amorphous In-Ga-Zn oxide (In:Ga:Zn = 2:1:1), O atom (neighbours Ga at 1.83 Å (which has 4 O), Zn at 1.92 Å (4 O), Zn at 1.98 Å (3 O); 2.83 Å from the defect) at interstitial H (charge -1; as H on metal; nearest metals Zn at 1.6 Å, In at 2.0 Å, In at 2.4 Å, Zn at 2.8 Å and Ga at 3.7 Å) by r2SCAN (remark: such values missed their lab check; a learned potential made the glass; usually not the lowest form at this charge; includes a lasting rearrangement of the glass) → ¹⁷O quadrupole coupling C_Q (eQV_zz/h) 5.56 MHz, EFG tensor asymmetry 0.73
amorphous gallium zinc oxide with an atomic Ga:Zn ratio of 1:5, O atom (bonded to 4 Zn; 2.96 Å from the defect) at interstitial H (charge -1; as H on metal; nearest metals Zn at 1.6 Å, Zn at 2.7 Å, Zn at 2.8 Å, Zn at 3.0 Å and Zn at 3.2 Å) by r2SCAN (remark: such values missed their lab check; a learned potential made the glass; usually not the lowest form at this charge; includes a lasting rearrangement of the glass) → ¹⁷O quadrupole coupling C_Q (eQV_zz/h) -1.36 MHz, EFG tensor asymmetry 0.10
amorphous InGaZnO4 of low density (5.24 g/cm³), O atom (bonded to 2 In, 1 Ga and 1 Zn at 1.98 to 2.13 Å), defect-free, quenched sample 2 by LAK on r2SCAN geometries (remark: such values missed their lab check; a learned potential made the glass) → ¹⁷O quadrupole coupling C_Q (eQV_zz/h) -2.23 MHz
amorphous In-Ga oxide (In:Ga = 1:1), O atom (neighbours Ga at 1.82 Å (which has 4 O), Ga at 1.90 Å (4 O), In at 2.25 Å (5 O), In at 2.56 Å (7 O); 2.57 Å from the defect) at an O vacancy (charge +2; the missing O was bonded to 2 In and 1 Ga; nearest metals Ga at 2.5 Å, In at 2.5 Å, In at 2.6 Å, Ga at 2.7 Å and In at 3.4 Å) by LAK on r2SCAN geometries (remark: such values missed their lab check; a learned potential made the glass) → ¹⁷O quadrupole coupling C_Q (eQV_zz/h) 4.50 MHz, EFG tensor asymmetry 0.36
amorphous In-Ga-Zn oxide (In:Ga:Zn = 3:1:2), O atom (bonded to 4 In at 2.12 to 2.22 Å), defect-free, quenched sample 7 by HSE06 on r2SCAN geometries (remark: such values missed their lab check; a learned potential made the glass) → ¹⁷O quadrupole coupling C_Q (eQV_zz/h) -2.09 MHz
amorphous indium zinc oxide with an atomic In:Zn ratio of 1:2, O atom (bonded to 4 In; 3.19 Å from the defect) at interstitial H (charge +1; as a hydroxyl; nearest metals Zn at 2.4 Å, Zn at 2.6 Å, Zn at 2.6 Å, In at 2.7 Å and Zn at 2.8 Å) by LAK on r2SCAN geometries (remark: such values missed their lab check; a learned potential made the glass) → ¹⁷O quadrupole coupling C_Q (eQV_zz/h) -1.85 MHz
amorphous gallium zinc oxide with an atomic Ga:Zn ratio of 5:1, O atom (bonded to 3 Ga; 2.80 Å from the defect) at an O vacancy (charge 0; the missing O was bonded to 2 Ga and 2 Zn; nearest metals Zn at 1.6 Å, Ga at 1.6 Å, Zn at 2.2 Å, Ga at 2.3 Å and Ga at 3.2 Å) by r2SCAN (remark: such values missed their lab check; a learned potential made the glass) → ¹⁷O quadrupole coupling C_Q (eQV_zz/h) 6.13 MHz, EFG tensor asymmetry 0.54
amorphous indium zinc oxide with an atomic In:Zn ratio of 2:1, O atom (bonded to 3 In and 1 Zn; 2.77 Å from the defect) at interstitial H (charge -1; as a hydroxyl; nearest metals Zn at 2.3 Å, Zn at 2.5 Å, In at 2.7 Å, In at 2.9 Å and In at 2.9 Å) by LAK on r2SCAN geometries (remark: such values missed their lab check; a learned potential made the glass; it may ionize in a larger cell; metals trap two of the electrons, and in HSE06 such forms are almost never as stable as charge +1; includes a lasting rearrangement of the glass) → ¹⁷O quadrupole coupling C_Q (eQV_zz/h) 0.41 MHz